The (131) face of Mn3Ga2Al (Cmmm, No. 65) was studied in r²SCAN, where its electron work function equals 4.58 eV.

The (001) surface of Ba3Ti2O6 (I4/mmm) was studied in r²SCAN, where its electron work function equals 2.00 eV.

The (10-12) surface of Li3V2Sb4 (P63/mmc) was studied in GGA-PBEsol, where its electron work function equals 3.72 eV.

Within r2SCAN+rVV10, the (130) face of LaSnBi (Cmcm, No. 63) is found to have an electron work function of 3.78 eV.

The (011) face of Y3Cu9Al2 (Immm, No. 71) was studied in r²SCAN, where its electron work function equals 3.95 eV.

The (221) surface of L12 TaIr3 (Pm-3m) was studied in r²SCAN, where its electron work function equals 4.76 eV.

The (001) face of CoTi2S4 (C2/m, No. 12) was studied in r²SCAN, where its electron work function equals 4.85 eV.

Within r2SCAN+rVV10, the (011) face of HfSbTe (Immm, No. 71) is found to have an electron work function of 4.82 eV.

Within r²SCAN, the (101) face of Fe7Al12 (P-1, No. 2) is found to have an electron work function of 4.18 eV.

The (111) face of TaMnIr2 (P4/mmm, No. 123) was studied in r²SCAN, where its electron work function equals 4.78 eV.

The (101) face of C49 TiSi2 was studied in r²SCAN, where its electron work function equals 4.24 eV. In experiments on TiSi2 (Fddd), the work function is 3.95 eV.

The (210) face of MoRhP (Pnma, No. 62) was studied in r²SCAN, where its electron work function equals 4.63 eV.

The (110) face of Mn2Ga5 (P4/mbm, No. 127) was studied in r²SCAN, where its electron work function equals 4.41 eV.

The (12-32) face of Zr2NiAl3 (R-3m, No. 166) (spin polarization neglected) was studied in GGA-PBEsol, where its electron work function equals 3.97 eV.

Within r²SCAN, the (311) face of cubic Laves phase LaOs2 is found to have an electron work function of 3.22 eV.

Within r²SCAN, the (130) face of SrCo4B4 (P42/n, No. 86) is found to have an electron work function of 3.90 eV.